Simulation summary

1. D019 trititanium aluminide: r²SCAN density 4.28 g/cm³, energy above competing phases -41 meV/atom, cohesive energy 4.71 eV/atom, states at Fermi level 0.53 per eV per atom [observed: density 4.3 g/cm³ (α2, DO19)]
2. Cu5Sn [R32]: GGA-PBE density 8.83 g/cm³, energy above competing phases 36 meV/atom, cohesive energy 3.43 eV/atom, states at Fermi level 0.32 per eV per atom